DFT results

Within DFT (PBEsol), one Sb adatom at the A step of Al(111), the step with a square microfacet (remark: not checked against measurements) is found to have an adsorption energy at the step foot, relative to the free atom (negative = bound) of -3.862 eV.
a single Co atom adsorbed at a close-packed step of Rh(100) was studied in DFT (PBEsol) (remark: the same calculation in r2SCAN+rVV10 missed its lab check on metal adatoms), where its adsorption energy at the step foot, relative to the free atom (negative = bound) equals -5.481 eV.
one Ti adatom at the A step of Mg(0001), the step with a square microfacet was studied in r2SCAN+rVV10 (remark: this method missed its lab check on metal adatoms; the adatom is metastable, as it's lower once it enters or rearranges the surface), where its adsorption energy at the step foot, relative to the free atom (negative = bound) equals -2.908 eV.
a single Sn adatom at a triangular-microfacet step edge (B step) on the (111) face of Ir was studied in r2SCAN+rVV10 (remark: this method missed its lab check on metal adatoms; the program warned about an electronic state), where its adsorption energy at the step foot, relative to the free atom (negative = bound) equals -5.786 eV.
Within DFT (PBEsol), one Ti adatom at the A step of Ag(111), the step with a square microfacet (remark: the same calculation in r2SCAN+rVV10 missed its lab check on metal adatoms; the adatom is metastable, as it's lower once it enters or rearranges the surface) is found to have an adsorption energy at the step foot, relative to the free atom (negative = bound) of -4.009 eV.
Within RPBE, a single Ni atom adsorbed at a close-packed step of Pt(100) (remark: the same calculation in r2SCAN+rVV10 missed its lab check on metal adatoms) is found to have an adsorption energy at the step foot, relative to the free atom (negative = bound) of -4.032 eV.
Within r2SCAN+rVV10, a single Sb atom adsorbed at a close-packed step of W(110) (remark: not checked against measurements; the slab's magnetism may be an artefact) is found to have an adsorption energy at the step foot, relative to the free atom (negative = bound) of -5.374 eV.
a single Rh atom adsorbed at a close-packed step of V(110) was studied in r2SCAN+rVV10 (remark: this method missed its lab check on metal adatoms; the adatom is metastable, as it's lower once it enters or rearranges the surface), where its adsorption energy at the step foot, relative to the free atom (negative = bound) equals -6.832 eV.
a single Rh adatom at an A step (with a square microfacet) of Pd(111) was studied in DFT (PBEsol) (remark: the same calculation in r2SCAN+rVV10 missed its lab check on metal adatoms; the adatom is metastable, as it's lower once it enters or rearranges the surface), where its adsorption energy at the step foot, relative to the free atom (negative = bound) equals -5.438 eV.
Within RPBE, a single Mg adatom at a triangular-microfacet step edge (B step) on the (0001) face of Zn (remark: the same calculation in r2SCAN+rVV10 missed its lab check on metal adatoms) is found to have an adsorption energy at the step foot, relative to the free atom (negative = bound) of -1.071 eV.